Computed values

LAK on r²SCAN geometries run on amorphous Ga-Zn oxide (Ga:Zn = 1:1), H atom (neighbours Ga at 1.65 Å (which has 3 O), Zn at 1.83 Å (3 O); nearest O at 2.53 and 2.87 Å) at an O vacancy holding two H (charge 0; as two H on metals; the missing O was bonded to 2 Ga and 2 Zn; nearest metals Ga at 1.9 Å, Zn at 2.3 Å, Zn at 2.7 Å, Zn at 3.0 Å and Ga at 3.0 Å) (remark: such values missed their lab check, which had only other elements; a learned potential made the glass) finished: C_Q(²H) = 0.049 MHz, EFG asymmetry parameter η = 0.77
DFT-r2SCAN run on amorphous indium gallium zinc oxide with an atomic ratio of In:Ga:Zn = 2:2:1, H atom (of a hydroxyl; nearest O at 0.971 and 2.17 Å; its O has Zn at 1.99 Å (which has 4 O), In at 2.16 Å (6 O), In at 2.51 Å (6 O)) at interstitial H (charge +1; as a hydroxyl; nearest metals Zn at 2.3 Å, In at 2.5 Å, Zn at 2.6 Å, In at 2.6 Å and In at 2.8 Å) (remark: such values missed their lab check, which had only other elements; a learned potential made the glass) finished: C_Q(²H) = 0.278 MHz, EFG asymmetry parameter η = 0.06
LAK on r²SCAN geometries run on amorphous indium gallium zinc oxide with an atomic ratio of In:Ga:Zn = 4:1:1, H atom (neighbours Ga at 1.63 Å (which has 4 O), In at 1.93 Å (5 O); nearest O at 2.39 and 2.54 Å) at an O vacancy holding one H (charge -1; as H on metal; the missing O was bonded to 2 In and 2 Ga; nearest metals Ga at 1.8 Å, Ga at 2.2 Å, In at 2.3 Å, In at 2.3 Å and Ga at 3.4 Å) (remark: such values missed their lab check, which had only other elements; a learned potential made the glass; the structure isn't a minimum in HSE06; it may ionize in a larger cell; metals trap two of the electrons, and in HSE06 such forms are almost never as stable as charge +1) finished: C_Q(²H) = 0.076 MHz, EFG asymmetry parameter η = 0.25
LAK on r²SCAN geometries run on amorphous InGaZnO4 of low density (4.75 g/cm³), H atom (neighbours Ga at 1.71 Å (which has 3 O), In at 2.06 Å (5 O); nearest O at 2.65 and 2.79 Å) at an O vacancy holding one H (charge +1; as H on metal; the missing O was bonded to 2 In, 1 Ga and 1 Zn; nearest metals Ga at 2.0 Å, In at 2.0 Å, In at 2.5 Å, Zn at 2.8 Å and Zn at 3.5 Å) (remark: such values missed their lab check, which had only other elements; a learned potential made the glass) finished: C_Q(²H) = 0.043 MHz, EFG asymmetry parameter η = 0.66
HSE06 on r²SCAN geometries run on amorphous indium gallium zinc oxide with an atomic ratio of In:Ga:Zn = 2:1:1, H atom (neighbours Ga at 1.53 Å (which has 3 O); nearest O at 2.14 and 2.80 Å) at an O vacancy holding one H (charge -1; as H on metal; the missing O was bonded to 1 Ga and 2 Zn; nearest metals Zn at 1.6 Å, Ga at 1.6 Å, Zn at 2.2 Å, Zn at 2.6 Å and In at 3.3 Å) (remark: such values missed their lab check, which had only other elements; a learned potential made the glass; the structure isn't a minimum in HSE06; it may ionize in a larger cell; metals trap two of the electrons, and in HSE06 such forms are almost never as stable as charge +1) finished: C_Q(²H) = 0.079 MHz, EFG asymmetry parameter η = 0.12
LAK on r²SCAN geometries run on amorphous In-Ga mixed oxide with a molar In-to-Ga ratio of 3:1, H atom (neighbours Ga at 1.66 Å (which has 4 O), In at 2.07 Å (5 O); nearest O at 2.39 and 2.69 Å; H at 2.10 Å) at an O vacancy holding two H (charge 0; as two H on metals; the missing O was bonded to 2 In and 2 Ga; nearest metals Ga at 2.1 Å, In at 2.1 Å, Ga at 2.2 Å, In at 2.5 Å and Ga at 3.3 Å) (remark: such values missed their lab check, which had only other elements; a learned potential made the glass) finished: C_Q(²H) = 0.051 MHz, EFG asymmetry parameter η = 0.49
DFT-r2SCAN run on amorphous In-Zn mixed oxide with a molar In-to-Zn ratio of 1:3, H atom (of a hydroxyl; nearest O at 0.969 and 2.31 Å; its O has Zn at 1.98 Å (which has 4 O), Zn at 2.05 Å (4 O), Zn at 2.21 Å (4 O)) at interstitial H (charge +1; as a hydroxyl; nearest metals Zn at 2.4 Å, Zn at 2.4 Å, Zn at 2.5 Å, Zn at 2.9 Å and Zn at 2.9 Å) (remark: such values missed their lab check, which had only other elements; a learned potential made the glass) finished: C_Q(²H) = 0.292 MHz, EFG asymmetry parameter η = 0.06
DFT-r2SCAN run on amorphous indium gallium zinc oxide with an atomic ratio of In:Ga:Zn = 2:3:1, H atom (of a hydroxyl; nearest O at 0.971 and 2.07 Å; its O has Ga at 1.88 Å (which has 5 O), In at 2.21 Å (6 O)) at interstitial H (charge +1; as a hydroxyl; nearest metals Ga at 2.4 Å, In at 2.4 Å, Zn at 2.5 Å, Ga at 2.6 Å and Ga at 2.9 Å) (remark: such values missed their lab check, which had only other elements; a learned potential made the glass) finished: C_Q(²H) = 0.277 MHz, EFG asymmetry parameter η = 0.07
DFT-r2SCAN run on amorphous In-Ga-Zn oxide (In:Ga:Zn = 3:1:2), H atom (of a hydroxyl; nearest O at 0.989 and 1.69 Å; its O has Ga at 1.91 Å (which has 5 O), Zn at 2.02 Å (4 O)) at interstitial H (charge -1; as a hydroxyl; nearest metals Zn at 2.3 Å, Ga at 2.4 Å, Zn at 2.7 Å, In at 2.8 Å and Ga at 2.8 Å) (remark: such values missed their lab check, which had only other elements; a learned potential made the glass; it may ionize in a larger cell; metals trap two of the electrons, and in HSE06 such forms are almost never as stable as charge +1; includes a lasting rearrangement of the glass) finished: C_Q(²H) = 0.220 MHz, EFG asymmetry parameter η = 0.03
HSE06 on r²SCAN geometries run on amorphous indium gallium zinc oxide with an atomic ratio of In:Ga:Zn = 1:1:2, H atom (of a hydroxyl; nearest O at 0.990 and 1.81 Å; its O has Ga at 1.85 Å (which has 4 O), In at 2.16 Å (5 O)) at interstitial H (charge +1; as a hydroxyl; nearest metals Ga at 2.4 Å, Ga at 2.6 Å, In at 2.8 Å, Zn at 3.1 Å and In at 3.3 Å) (remark: such values missed their lab check, which had only other elements; a learned potential made the glass) finished: C_Q(²H) = 0.219 MHz, EFG asymmetry parameter η = 0.09
DFT-r2SCAN run on amorphous In-Ga-Zn oxide (In:Ga:Zn = 1:1:4), H atom (neighbours Zn at 1.63 Å (which has 3 O), Ga at 1.85 Å (4 O); nearest O at 2.50 and 2.60 Å) at an O vacancy holding one H (charge -1; as H on metal; the missing O was bonded to 1 In, 1 Ga and 2 Zn; nearest metals Zn at 1.6 Å, In at 1.6 Å, Zn at 2.1 Å, Zn at 2.4 Å and Ga at 2.9 Å) (remark: such values missed their lab check, which had only other elements; a learned potential made the glass; it may ionize in a larger cell; metals trap two of the electrons, and in HSE06 such forms are almost never as stable as charge +1) finished: C_Q(²H) = 0.050 MHz, EFG asymmetry parameter η = 0.65
HSE06 on r²SCAN geometries run on amorphous In-Ga oxide (In:Ga = 1:5), H atom (neighbours Ga at 1.64 Å (which has 3 O), Ga at 2.03 Å (4 O); nearest O at 2.50 and 2.62 Å) at an O vacancy holding two H (charge +2; as one H on metal and a hydroxyl; the missing O was bonded to 1 In and 3 Ga; nearest metals Ga at 1.9 Å, Ga at 2.2 Å, Ga at 2.3 Å, In at 2.5 Å and Ga at 3.6 Å) (remark: such values missed their lab check, which had only other elements; a learned potential made the glass) finished: C_Q(²H) = 0.071 MHz, EFG asymmetry parameter η = 0.13
HSE06 on r²SCAN geometries run on amorphous In-Ga-Zn oxide (In:Ga:Zn = 1:4:1), H atom (of a hydroxyl; nearest O at 0.987 and 1.62 Å; its O has Ga at 1.94 Å (which has 5 O), In at 2.09 Å (5 O)) at interstitial H (charge +1; as a hydroxyl; nearest metals Ga at 2.4 Å, Ga at 2.6 Å, In at 2.6 Å, Ga at 2.8 Å and Ga at 2.9 Å) (remark: such values missed their lab check, which had only other elements; a learned potential made the glass; includes a lasting rearrangement of the glass) finished: C_Q(²H) = 0.217 MHz, EFG asymmetry parameter η = 0.12
HSE06 on r²SCAN geometries run on amorphous In-Ga-Zn oxide (In:Ga:Zn = 10:1:1), H atom (neighbours In at 1.99 Å (which has 4 O), In at 2.21 Å (5 O), In at 2.36 Å (5 O); nearest O at 2.69 and 2.73 Å) at an O vacancy holding two H (charge +2; as one H on metal and a hydroxyl; the missing O was bonded to 4 In; nearest metals In at 2.1 Å, In at 2.2 Å, In at 2.3 Å, In at 2.3 Å and In at 3.4 Å) (remark: such values missed their lab check, which had only other elements; a learned potential made the glass) finished: C_Q(²H) = 0.023 MHz, EFG asymmetry parameter η = 0.75
DFT-r2SCAN run on amorphous In-Ga-Zn oxide (In:Ga:Zn = 1:3:2), H atom (neighbours In at 1.73 Å (which has 3 O), Zn at 1.91 Å (4 O); nearest O at 2.31 and 2.60 Å) at interstitial H (charge -1; as H on metal; nearest metals In at 1.7 Å, Zn at 1.9 Å, Ga at 2.3 Å, Ga at 2.9 Å and In at 3.3 Å) (remark: such values missed their lab check, which had only other elements; a learned potential made the glass; usually not the lowest form at this charge) finished: C_Q(²H) = 0.073 MHz, EFG asymmetry parameter η = 0.21
LAK on r²SCAN geometries run on amorphous indium gallium zinc oxide with an atomic ratio of In:Ga:Zn = 4:2:3, H atom (neighbours Zn at 1.69 Å (which has 4 O), In at 1.95 Å (5 O); nearest O at 2.53 and 2.54 Å) at interstitial H (charge -1; as H on metal; nearest metals Zn at 1.7 Å, In at 2.0 Å, Ga at 2.5 Å, Zn at 3.0 Å and In at 3.1 Å) (remark: such values missed their lab check, which had only other elements; a learned potential made the glass; usually not the lowest form at this charge; includes a lasting rearrangement of the glass) finished: C_Q(²H) = 0.068 MHz, EFG asymmetry parameter η = 0.11